formula & space group & case & functional & remark & electron work function [eV] \\
\hline
AuCuInPt & I$\bar{4}$m2 & (100) surface, thickness t = 9.9 Å & hybrid DFT (HSE06) & - & 4.32 \\
AgAu$_2$InMg$_2$Y$_3$ & Amm2 & (110) surface, thickness t = 5.8 Å & DFT (r2SCAN) & - & 3.28 \\
Sn4SbP2 & R-3m & (10-11) surface, 10.5 Å film & DFT (r2SCAN) & - & 4.59 \\
MnFeGe & Pnma & (100) surface, 12.8 Å film & DFT-PBEsol & - & 3.85 \\
AlMnPt$_2$ & - & (110) thin film, around 12 angstroms thick, outermost aluminum swapped out for gallium & hybrid DFT (HSE06) & - & 4.57 \\
AgIn$_2$Sc$_3$ & P4/mmm & (110) surface, thickness t = 4.7 Å & HISS & - & 3.77 \\
CHf$_2$N$_2$Nb$_2$ & Imm2 & (010) surface, thickness t = 6.7 Å & DFT-PBEsol & - & 3.15 \\
AgBaBi & P$\bar{6}$m2 & (11$\bar{2}$0) surface, thickness t = 12.2 Å & vdW-DF2 & - & 3.71 \\
MoNiP & Pnma & (110) surface, thickness t = 9.2 Å & hybrid DFT (HSE06) & - & 4.49 \\
Hf$_2$S$_3$ & C2/m & (010) surface, thickness t = 21.2 Å & DFT (r2SCAN) & - & 3.94 \\
AgCuScY & P4mm & (110) surface, thickness t = 7.2 Å & DFT (r2SCAN) & - & 3.34 \\
Al$_3$CuPd$_2$ & P4/mmm & (101) surface, thickness t = 8.6 Å & DFT-PBEsol & - & 4.51 \\
CuGe$_2$PtSr & I$\bar{4}$m2 & (100) surface, thickness t = 10.7 Å & DFT (r2SCAN) & - & 3.81 \\
FeNi$_8$Pt$_2$ & C2/m & (100) surface, thickness t = 18.5 Å & hybrid DFT (HSE06) & doubtful: the cells may be in different spin or electronic states, so their differences needn't come from the stated change & 4.51 \\
AgAu$_3$ & P6$_3$/mmc & (0001) surface, thickness t = 9.6 Å & DFT (r2SCAN) & - & 4.92 \\
RhSn$_2$ & Fm$\bar{3}$m & (110) surface, thickness t = 11.2 Å & DFT-PBEsol & - & 4.53 \\